Computed values

DD-PBE0 on HSE06 geometries predicts that a vacancy of Ge in zinc-blende SiGe [F-43m] (an ordered alloy, charge -3, spin 1/2, about C2v symmetry, nucleus: Ge with 4 Si at 2.41 to 2.56 Å, 2.56 Å from the atom with the most spin, mean of 2 alike) (remark: a lower, rearranged state exists; the state is in doubt; the isotropic part lacks core polarization) has an a_iso(⁷³Ge) of -49.1 MHz and a ⁷³Ge anisotropic hf coupling A_aniso (A∥ = A_iso + 2A_aniso) of -3.14 MHz.
PBEsol on HSE06 geometries predicts that the (V(Ge)–V(Ge)) defect complex in diamond-cubic germanium (at the measured lattice, charge -3, spin 1/2, about C1 symmetry, nucleus: Ge with 3 Ge at 2.48 to 2.50 Å, 3.34 Å from the atom with the most spin) (remark: probably depends on the cell's size; sensitive to the k-mesh; rough, as it's sensitive to the k-mesh; the isotropic part lacks core polarization) has an a_iso(⁷³Ge) of -8.30 MHz and a ⁷³Ge anisotropic hf coupling A_aniso (A∥ = A_iso + 2A_aniso) of -0.60 MHz.